Simulation summary

Crystal	Case	Method	Remark	Result
amorphous indium gallium zinc oxide with an atomic ratio of In:Ga:Zn = 1:3:2	Zn atom (bonded to 4 O; 2.77 Å from the defect) at an O vacancy holding one H (charge -1; as H on metal; the missing O was bonded to 1 Ga and 3 Zn; nearest metals Ga at 1.6 Å, Zn at 1.6 Å, Ga at 2.0 Å, Ga at 3.2 Å and Ga at 3.3 Å)	r²SCAN	such values missed their lab check; a learned potential made the glass; it may ionize in a larger cell; metals trap two of the electrons, and in HSE06 such forms are almost never as stable as charge +1	C_Q (e²qQ/h) of ⁶⁷Zn -21.7 MHz; η_Q 0.23
thermal ALD cycle IrH(CO)4/purge/NH3/purge/H2/purge for Ir growth on Ir(111)	doses: 10 Pa for 2 s then 100 Pa for 10 s then 100 Pa for 10 s, with 5 s purges	a mean-field microkinetic model on r2SCAN+rVV10//rev-vdW-DF2 (worse than guessing on published processes)	this model missed its lab check; the model has no sink for the precursor's carbon, so any that stays limits growth	onset temperature of the ALD window in a scan from 50 to 400 °C 100 °C
layered hexagonal (held flat) GaN with Mg on 25% of the cation sites and Hf on 25% of the cation sites	stress-free, one quasi-random Ga24Mg12Hf12N48 cell	GGA-PBEsol	not checked against measurements	unit-cell dimension a 3.503 Å; unit-cell dimension along the c axis 4.520 Å
non-crystalline HfO2 with 6.7 surface OH groups per square nanometer	reaction Ru(tmm)(CO)3 → Ru(tmm)(CO)2* + CO (Ru(tmm)(CO)3 = tricarbonyl(trimethylenemethane)ruthenium) at a full inhibitor layer of (dimethylamino)trimethylsilane (bound by SiMe3(NMe2) + H* → SiC3H9* + C2H7N; 2.5 per nm²), less one molecule per cell,, slab cell with a surface area of 1.19 nm²	ωB97M-V//r2SCAN+rVV10	not checked against measurements; one patch of a glass that a learned potential made	ΔE_r for forming the adsorbed products from the non-interacting reactants 0.07 eV; net reaction energy with reactants and products at infinite separation 0.35 eV
Ge(100)-(2×1), with one H on each dimer atom	cell's unreacted Ge-H bonds (7, held in place) around the step Ge-H* + HfCl4 → Ge-Cl* + HfHCl3, 1.3 nm² cell	PBEsol Born charges	not checked against measurements; rough, from few k-points	total stretching-mode intensity I_IR before the reaction step (surface-normal field) 177 km/mol
gaseous As(iPr)Cl2	name: dichloro(isopropyl)arsine	B2GP-PLYP-D3(BJ)//ωB97X-D3(BJ)	-	vertical ionization potential 9.45 eV
the gas-phase oxidative addition MoCp(CO)(NO) + CH4 → MoH(CH3)Cp(CO)(NO)	-	ωB97X-V	-	Hirshfeld charge of Mo in the first reactant 0.43 e
non-crystalline SiO2 with 4.1 surface OH groups per square nanometer	reaction O-H* + HfCp(NMe2)3 → O-Hf(C5H5)(NMe2)2* + HNMe2 (HfCp(NMe2)3 = (cyclopentadienyl)tris(dimethylamido)hafnium) at a full inhibitor layer of 1,2,4-triazole (bound by triazole + OH* → C2H2N3* + H2O; 3.4 per nm²), surface cell area 1.45 nm², p = 10 Pa	transition-state theory on r2SCAN+rVV10	not checked against measurements; from a constrained structure, not a true saddle; one patch of a glass that a learned potential made; the slab has a lower form; with estimated vibrations	log₁₀ of the Arrhenius prefactor for the surface reaction starting from the adsorbed state, in s⁻¹, at 250 °C 10.2; log10(k/s⁻¹) from the adsorbed state at 250 °C -7.1
thermal ALD of NiSi2 on Si-terminated NiSi2(111) using Ni(iPr-dad)2 followed by SiH4	doses: 10 Pa for 2 s then 100 Pa for 10 s, with 5 s purges, iPr-dad: 1,4-diisopropyl-1,4-diazabutadiene	a mean-field microkinetic model on rev-vdW-DF2 (worse than guessing on published processes)	this model missed its lab check; growth from the precursor alone may be false; the model has no sink for the precursor's carbon, so any that stays limits growth; no growth of NiSi2, with solid SiC favoured; that may be false, as this functional puts deposition too far uphill; not yet steady	net areal density of Ni atoms added per cycle at 200 °C 0.028 atoms/nm²; net areal density of Si atoms added per cycle at 200 °C 0.053 atoms/nm²
a-InGaO (In:Ga = 3:1)	In atom (bonded to 6 O; 2.21 Å from the defect) at an O vacancy (charge +2; the missing O was bonded to 4 In and 1 Ga; nearest metals Ga at 2.2 Å, In at 2.2 Å, In at 2.4 Å, In at 2.5 Å and In at 2.6 Å)	LAK on r2SCAN geometries	such values missed their lab check, which had only other elements; a learned potential made the glass; includes a lasting rearrangement of the glass	nuclear quadrupole interaction constant C_Q(¹¹⁵In) -225 MHz
InGaZnO4:Si (R3m, 25% substitution on the Zn site, [Si] = 3.1×10²¹ cm⁻³)	non-SOC calculation, crystal with distinct Ga and Zn layers, ordered array of charge-neutral dopants, undoped lattice constants from r2SCAN	LAK on r2SCAN geometries	not checked against measurements	Fermi energy measured from the bottom of the conduction band for rigid filling of the undoped host bands with as many electrons 2.663 eV; density of states at the Fermi energy for a rigid-band model of the pristine host with equal electron density 5.5e+21 per eV per cm³
isolated neutral C–In diatomic system	lowest state found, referenced to the free atoms	scalar-relativistic Hartree-Fock	not checked against measurements	potential energy of interaction with the atoms 1.6 Å apart 2.971 eV; potential energy of interaction with the atoms 1.8 Å apart -0.338 eV; potential energy of interaction with the atoms 2 Å apart -1.644 eV